Compound, Space group, Theory, Result, expt.
Be2RbF5, "P321, No. 150", HSE06 hybrid DFT, calculated lowest direct bandgap 9.53 eV, -
ScLiCs2F6, "Fm-3m, No. 225", HSE06 hybrid DFT, calculated lowest direct bandgap 9.15 eV, -
SrB4O7, "Pmn2_1, No. 31", HSE06 hybrid DFT, calculated lowest direct bandgap 9.59 eV, -
PtCs2Te2, "Immm, No. 71", r²SCAN+rVV10, calculated lowest direct bandgap 1.71 eV, -
Sn3O4H2, "P-42_1c, No. 114", HSE06 hybrid DFT, calculated lowest direct bandgap 3.03 eV, -
Ba2NF, "R-3m, No. 166", HSE06 hybrid DFT, calculated lowest direct bandgap 1.86 eV, -
Hg2Ge2O5, C2/m, HSE06 hybrid DFT, calculated lowest direct bandgap 3.92 eV; crystallographic density Dx 7.29 g/cc; energy above the convex hull of competing phases 71 meV atom⁻¹, -
Bi2Te3, "P-3m1, No. 164", HSE06 hybrid DFT, calculated lowest direct bandgap 1.03 eV, Bi2Te3 (R-3m): smallest direct gap 0.18 eV